Q: What does MACE-MPA-0 (machine-learned potential) give for ZrHfGeO<sub>6</sub> in P3m1?
A: The E<sub>form</sub> is -2.76 eV/atom.

Task: estimate the TPSS result for CaZn2Sb2 in P-3m1 (remark: doubtful: it includes the strain energy of another functional's geometry).
Answer: E<sub>form</sub> -0.43 eV/atom